crystal; symmetry; system; theory; defect formation energy [eV]
La2AsSe; Pmmn; neutral selenium vacancy, 32-site supercell, all Δμ = 0 relative to the elemental phases; PBEsol; 4.73